Calculated properties

Formula	Space group	Case	Functional	Remark	Isotropic part of the ⁸⁹Y hyperfine tensor [MHz]	Axial component b of the ⁸⁹Y hyperfine tensor (where A∥ = a + 2b) [MHz]
cubic Y2O3	Ia-3	interstitial H next to interstitial H, charge -1, spin 1/2, about C3 symmetry, nucleus: Y with 6 O at 2.29 Å and 1 H at 2.49 Å, 2.49 Å from the atom with the most spin	HSE06	this charge is never the stable one; the isotropic part lacks core polarization	6.72	-0.49